Calculated properties

Within r²SCAN+rVV10, without spin-orbit coupling, at 300 K, MgTiN2 (R-3m) is found to have a density-of-states mass of the electrons of 1.28 mₑ and a density-of-states mass of the holes of 0.99 mₑ.
BiInTe3 (P21/m) (start: r²SCAN) was studied in GW (G0W0@r²SCAN), where its computed band gap equals 0.77 eV.
LiSc3O4 (Pm-3m) was studied in r²SCAN+rVV10, where its volume equals 10.3 Å³/atom.
Within r2SCAN, the (100) surface plane of RhBiSb (P21/c) is found to have a surface energy of 0.77 J/m2.
The (110) surface plane of La3Ga4Ge4 (P2/m) was studied in r²SCAN+rVV10, where its surface energy equals 1.03 J/m2.
Within r2SCAN, ScZr4Te8 (R-3m) is found to have a formation energy of -1.12 eV/atom.
Co2Ni5 (C2/c) was studied in r²SCAN+rVV10, where its largest atomic moment equals 2.02 μB, its magnetisation equals 1.18 T, its size of the spin polarisation at Fermi level equals 73 % and its lead of parallel spins over the best other order equals 51 meV per magnetic atom.
The (100) surface plane of ordered Hf0.25Zr0.75C (Pm-3m) was studied in the study of adsorption in HSE06 (starting from r²SCAN's structures) (remark: on one of two sides that nearly tie), where its adsorption energy of H by HSE06 equals -0.74 eV, its adsorption energy of OH by HSE06 equals 0.233 eV and its adsorption energy of H less that of OH by HSE06 equals -0.97 eV.
Cr2Mn3Ga (P-3m1) was studied in r2SCAN, where its bulk modulus equals 87 GPa.
KCu4As2 (R-3m) was studied in r2SCAN, where its volume equals 17.8 Å³/atom.
ScPt (Pnma) was studied in r2SCAN, where its shear modulus equals 39 GPa and its Young's modulus equals 107 GPa.
The (0001) surface plane of LaNbGe3 (P63/mmc) was studied in r²SCAN+rVV10, where its surface energy equals 1.54 J/m2.
In2AlN3 (Cmc21) was studied in r²SCAN, averaged at 300 K, over all directions, where its mean hole mass equals 1.81 mₑ.
The (110) surface plane of CeRh2Au (P4/mmm) was studied in r2SCAN, where its work function equals 3.78 eV.
Within PBEsol, the (11-20) surface plane of Sc6O (P-31m) is found to have a surface energy of 1.34 J/m2.
Within r²SCAN+rVV10, Mg3VIn8Sn4As16 (Cm) is found to have a largest atomic moment of 2.21 μB, a magnetisation of 0.00 T, a size of the spin polarisation at Fermi level of 0.00 % and a lead of parallel spins over the best other order of -6 meV per magnetic atom.